When CrCl2F (#71) is calculated with derived from the RPA on the spins' coupling (on r2SCAN+U's orbitals), the energy gain of the best antiparallel spin arrangement over parallel alignment in the random phase approximation is 20 meV per magnetic atom.

We ran r2SCAN on the CoFe(111) surface (#227) and found that its surface energy γ is 2.65 J/m2.